Crystal	Space group	System	Functional	Calculated electronic band gap [eV]
ordered Sc<sub>0.25</sub>Ga<sub>0.25</sub>Al<sub>0.5</sub>N	P3m1, #156	under biaxial strain of +1.5% in the (0001) plane, other dimensions fixed	GW (G0W0 from PBEsol)	4.22